InP, Mg–P complex (Mg$_{\mathrm{In}}$–P$_{\mathrm{In}}$), charge +1, atom: P with 4 P at 2.21 to 2.25 Å, part of the defect
functional: r²SCAN ΔSCF
remark: such values missed their lab check, which had only other elements; one k-point can split like atoms by about 0.3 eV
P 2p binding energy shift with respect to the pristine bulk: 3.54 eV
initial-state P 2p binding-energy shift with respect to the pristine crystal: 3.36 eV
final-state contribution to the P 2p core-level shift relative to the perfect crystal: 0.18 eV

zinc-blende GaP in F-43m, vacancy of P, charge +3, atom: P with 4 Ga at 2.29 to 2.41 Å, 3.9 Å from the defect
functional: PBEsol ΔSCF on r²SCAN geometries
remark: such values missed their lab check, which had only other elements; one k-point can split like atoms by about 0.3 eV
P 2p binding energy shift with respect to the pristine bulk: 0.90 eV